DFT results

(001)-oriented ZrVO4 surface (I41/a), terminated by 2 O, with ZrV beneath by r²SCAN+U → surface formation energy 1.1 J/m²
(24-1)-oriented Zr2CO surface (C2/c), Zr2CO-terminated, with Zr2CO beneath by r²SCAN → surface formation energy 1.6 J/m²